Relaxed structures from a DFT study of perovskite SrHfO3 with 2 Nd for Sr and 1 Sr vacancy in 8 formula units; lowest arrangement found, stress-free

They can include metastable forms, forms that only their symmetry keeps from distorting, and reference structures, such as a clean host or a free molecule. Many lattices were held, and may come from another functional. Learned potentials proposed many of the starting structures, and made any amorphous part.

A crystal, started in the perovskite structure (Hf8Nd2Sr5O24), loosely relaxed in PBEsol with the lattice free:
{"group": "Pmm2", "cell": {"a": 8.126, "b": 8.14, "c": 8.1}, "sites": [["Hf", "4i", 0.2501, 0.2504, 0.252], ["Hf", "4i", 0.2522, 0.2519, 0.748], ["Nd", "1b", 0, 0.5, 0.9711], ["Nd", "1c", 0.5, 0, 0.0076], ["O", "2e", 0.2492, 0, 0.1937], ["O", "2e", 0.2886, 0, 0.7984], ["O", "2f", 0.1927, 0.5, 0.7303], ["O", "2f", 0.245, 0.5, 0.2701], ["O", "2g", 0, 0.2044, 0.7324], ["O", "2g", 0, 0.244, 0.2897], ["O", "2h", 0.5, 0.2337, 0.1952], ["O", "2h", 0.5, 0.2715, 0.8022], ["O", "4i", 0.2052, 0.2882, 0.9998], ["O", "4i", 0.2717, 0.2026, 0.5012], ["Sr", "1a", 0, 0, 0.4959], ["Sr", "1a", 0, 0, 0.988], ["Sr", "1b", 0, 0.5, 0.4838], ["Sr", "1c", 0.5, 0, 0.5155], ["Sr", "1d", 0.5, 0.5, 0.018]]}

A crystal, started in the perovskite structure (Hf8Nd2Sr5O24), loosely relaxed in PBEsol with the lattice free:
{"group": "Pm", "cell": {"a": 8.092, "b": 8.082, "c": 8.138, "beta": 90.57}, "sites": [["Hf", "2c", 0.2512, 0.2524, 0.7494], ["Hf", "2c", 0.2523, 0.2529, 0.2503], ["Hf", "2c", 0.7456, 0.2525, 0.2537], ["Hf", "2c", 0.7494, 0.2502, 0.7458], ["Nd", "1a", 0.9816, 0, 0.0302], ["Nd", "1b", 0.9996, 0.5, 0.9729], ["O", "1a", 0.2227, 0, 0.7145], ["O", "1a", 0.2957, 0, 0.2754], ["O", "1a", 0.7268, 0, 0.1951], ["O", "1a", 0.811, 0, 0.7878], ["O", "1b", 0.1907, 0.5, 0.207], ["O", "1b", 0.2673, 0.5, 0.8201], ["O", "1b", 0.7224, 0.5, 0.7524], ["O", "1b", 0.8015, 0.5, 0.266], ["O", "2c", 0.0008, 0.3038, 0.7243], ["O", "2c", 0.1998, 0.2045, 0.999], ["O", "2c", 0.2614, 0.2764, 0.4992], ["O", "2c", 0.4996, 0.2756, 0.1956], ["O", "2c", 0.5015, 0.2114, 0.7858], ["O", "2c", 0.7313, 0.1996, 0.4992], ["O", "2c", 0.8021, 0.2775, 0.9999], ["O", "2c", 0.9995, 0.1973, 0.271], ["Sr", "1a", 0.4778, 0, 0.0139], ["Sr", "1a", 0.4848, 0, 0.5175], ["Sr", "1a", 0.9937, 0, 0.506], ["Sr", "1b", 0.0199, 0.5, 0.4874], ["Sr", "1b", 0.5208, 0.5, 0.9869]]}

A crystal, started in the perovskite structure (Hf8Nd2Sr5O24), loosely relaxed in PBEsol with the lattice free:
{"group": "Pmmm", "cell": {"a": 8.109, "b": 8.115, "c": 8.15}, "sites": [["Hf", "8A", 0.2497, 0.2513, 0.2508], ["Nd", "1a", 0, 0, 0], ["Nd", "1d", 0.5, 0, 0.5], ["O", "4u", 0, 0.1941, 0.2579], ["O", "4v", 0.5, 0.2778, 0.2134], ["O", "4w", 0.298, 0, 0.2815], ["O", "4x", 0.2265, 0.5, 0.2089], ["O", "4y", 0.2236, 0.2012, 0], ["O", "4z", 0.2949, 0.2614, 0.5], ["Sr", "1b", 0.5, 0, 0], ["Sr", "1c", 0, 0, 0.5], ["Sr", "1e", 0, 0.5, 0], ["Sr", "1f", 0.5, 0.5, 0], ["Sr", "1h", 0.5, 0.5, 0.5]]}

A crystal, started in the perovskite structure (Hf8Nd2Sr5O24), loosely relaxed in PBEsol with the lattice free:
{"group": "Pm", "cell": {"a": 8.092, "b": 8.111, "c": 8.108, "beta": 90.69}, "sites": [["Hf", "2c", 0.2451, 0.2524, 0.7476], ["Hf", "2c", 0.2514, 0.2523, 0.2499], ["Hf", "2c", 0.7514, 0.2514, 0.2505], ["Hf", "2c", 0.7552, 0.2529, 0.745], ["Nd", "1a", 0.5188, 0, 0.4848], ["Nd", "1a", 0.5205, 0, 0.9682], ["O", "1a", 0.202, 0, 0.7248], ["O", "1a", 0.2898, 0, 0.2949], ["O", "1a", 0.6832, 0, 0.2205], ["O", "1a", 0.7723, 0, 0.7967], ["O", "1b", 0.2338, 0.5, 0.1926], ["O", "1b", 0.3001, 0.5, 0.781], ["O", "1b", 0.6998, 0.5, 0.729], ["O", "1b", 0.777, 0.5, 0.2447], ["O", "2c", 0.0001, 0.2067, 0.215], ["O", "2c", 0.2284, 0.2725, 0.5003], ["O", "2c", 0.2997, 0.2023, 0.0005], ["O", "2c", 0.4994, 0.1917, 0.716], ["O", "2c", 0.5011, 0.2846, 0.2966], ["O", "2c", 0.7003, 0.2632, 0.9984], ["O", "2c", 0.7676, 0.1904, 0.4995], ["O", "2c", 0.9992, 0.2759, 0.8048], ["Sr", "1a", 0.0181, 0, 0.4792], ["Sr", "1a", 0.0193, 0, 0.9828], ["Sr", "1b", 0.4731, 0.5, 0.5122], ["Sr", "1b", 0.4999, 0.5, 0.0161], ["Sr", "1b", 0.9862, 0.5, 0.013]]}

A crystal, started in the perovskite structure (Hf8Nd2Sr5O24), relaxed in PBEsol with the lattice free:
{"group": "Pm", "cell": {"a": 8.072, "b": 8.106, "c": 8.133, "beta": 90.71}, "sites": [["Hf", "2c", 0.2493, 0.2465, 0.7468], ["Hf", "2c", 0.2509, 0.2472, 0.2497], ["Hf", "2c", 0.7513, 0.2491, 0.2529], ["Hf", "2c", 0.7567, 0.2474, 0.7467], ["Nd", "1b", 0.0317, 0.5, 0.9814], ["Nd", "1b", 0.5233, 0.5, 0.9735], ["O", "1a", 0.2273, 0, 0.1879], ["O", "1a", 0.3005, 0, 0.7809], ["O", "1a", 0.7076, 0, 0.7302], ["O", "1a", 0.7829, 0, 0.2519], ["O", "1b", 0.1946, 0.5, 0.7288], ["O", "1b", 0.2768, 0.5, 0.285], ["O", "1b", 0.6912, 0.5, 0.2161], ["O", "1b", 0.7858, 0.5, 0.8085], ["O", "2c", 0.0026, 0.2304, 0.8129], ["O", "2c", 0.2312, 0.2293, 0.5], ["O", "2c", 0.2892, 0.3083, 0.9998], ["O", "2c", 0.4999, 0.2079, 0.2848], ["O", "2c", 0.5017, 0.3046, 0.7302], ["O", "2c", 0.7044, 0.2318, 0.0005], ["O", "2c", 0.7744, 0.3007, 0.5018], ["O", "2c", 0.9994, 0.2991, 0.2051], ["Sr", "1a", 0.4828, 0, 0.5092], ["Sr", "1a", 0.5028, 0, 0.0182], ["Sr", "1a", 0.9793, 0, 0.0133], ["Sr", "1b", 0.017, 0.5, 0.4778], ["Sr", "1b", 0.511, 0.5, 0.4869]]}

A crystal, started in the perovskite structure (Hf8Nd2Sr5O24), relaxed in r2SCAN+rVV10 with the lattice free:
{"group": "Pm", "cell": {"a": 8.079, "b": 8.114, "c": 8.141, "beta": 90.56}, "sites": [["Hf", "2c", 0.249, 0.2461, 0.7465], ["Hf", "2c", 0.2505, 0.2469, 0.25], ["Hf", "2c", 0.7517, 0.2486, 0.2535], ["Hf", "2c", 0.7564, 0.247, 0.7465], ["Nd", "1b", 0.029, 0.5, 0.9824], ["Nd", "1b", 0.5213, 0.5, 0.9758], ["O", "1a", 0.2278, 0, 0.1899], ["O", "1a", 0.2987, 0, 0.7809], ["O", "1a", 0.7081, 0, 0.7305], ["O", "1a", 0.7826, 0, 0.255], ["O", "1b", 0.1972, 0.5, 0.7296], ["O", "1b", 0.2775, 0.5, 0.2823], ["O", "1b", 0.6946, 0.5, 0.2158], ["O", "1b", 0.7847, 0.5, 0.8065], ["O", "2c", 0.0023, 0.2308, 0.8106], ["O", "2c", 0.2312, 0.2302, 0.4999], ["O", "2c", 0.2882, 0.3054, 0.9997], ["O", "2c", 0.5, 0.21, 0.2834], ["O", "2c", 0.5015, 0.3024, 0.7308], ["O", "2c", 0.7072, 0.231, 0.0007], ["O", "2c", 0.7735, 0.2997, 0.5018], ["O", "2c", 0.9996, 0.2981, 0.206], ["Sr", "1a", 0.485, 0, 0.5082], ["Sr", "1a", 0.5022, 0, 0.0167], ["Sr", "1a", 0.9798, 0, 0.0125], ["Sr", "1b", 0.0161, 0.5, 0.4796], ["Sr", "1b", 0.5095, 0.5, 0.4875]]}

A crystal, started in the perovskite structure (Hf8Nd2Sr5O24), relaxed in LDA with the lattice free:
{"group": "Pm", "cell": {"a": 8.005, "b": 8.041, "c": 8.071, "beta": 90.73}, "sites": [["Hf", "2c", 0.2493, 0.2464, 0.7468], ["Hf", "2c", 0.251, 0.2468, 0.2491], ["Hf", "2c", 0.7514, 0.2493, 0.2534], ["Hf", "2c", 0.7567, 0.2475, 0.7466], ["Nd", "1b", 0.0319, 0.5, 0.9816], ["Nd", "1b", 0.5234, 0.5, 0.9734], ["O", "1a", 0.2269, 0, 0.1851], ["O", "1a", 0.3022, 0, 0.781], ["O", "1a", 0.706, 0, 0.7306], ["O", "1a", 0.7837, 0, 0.2518], ["O", "1b", 0.1939, 0.5, 0.728], ["O", "1b", 0.2778, 0.5, 0.2844], ["O", "1b", 0.69, 0.5, 0.2166], ["O", "1b", 0.786, 0.5, 0.8094], ["O", "2c", 0.0026, 0.2301, 0.8147], ["O", "2c", 0.2307, 0.2291, 0.4996], ["O", "2c", 0.2898, 0.3088, 0.9995], ["O", "2c", 0.5, 0.2064, 0.2857], ["O", "2c", 0.5017, 0.3054, 0.7294], ["O", "2c", 0.7036, 0.2318, 0.0006], ["O", "2c", 0.775, 0.3027, 0.502], ["O", "2c", 0.9994, 0.2998, 0.2049], ["Sr", "1a", 0.4818, 0, 0.5104], ["Sr", "1a", 0.5029, 0, 0.0187], ["Sr", "1a", 0.9775, 0, 0.0135], ["Sr", "1b", 0.0182, 0.5, 0.4765], ["Sr", "1b", 0.5111, 0.5, 0.4866]]}
